Computed values

Task: estimate the PBEsol result for hafnium tungsten titanium silicide (HfWTi₂Si₄) (space group Pm, no. 6) (-3% biaxial strain in the (001) plane).
Answer: longest distance from Hf to its first shell of neighbours 2.786 Å and strain normal to the (001) plane 3.344 %